DFT results

| formula | symmetry | system | method | remark | specific surface energy [J/m2] |
|---|---|---|---|---|---|
| Na2MgSnSe4 | I-4 | (100) surface, 13.8 Å film | PBEsol | - | 0.30 |
| Ti2Rh6B | Fm-3m, #225 | (1 1 1)-oriented surface, 13.5-Å-thick slab | HISS | doubtful: it includes the strain energy of another functional's geometry | 2.59 |
| ordered InP0.5As0.5 | Cm, #8 | (0 1 0)-oriented surface, 6.3-Å-thick slab | r2SCAN+D3(BJ)-ATM | doubtful: it includes the strain energy of another functional's geometry | 0.78 |
| Ca2SnTe3 | P-3m1, #164 | (11-20)-oriented surface, 13.4-Å-thick slab | r2SCAN | - | 0.50 |